Computed values

GGA-PBEsol run on V-Co-Ni compound VCo4Ni (space group C2/m) (remark: doubtful) finished: ΔHf = -0.08 eV per atom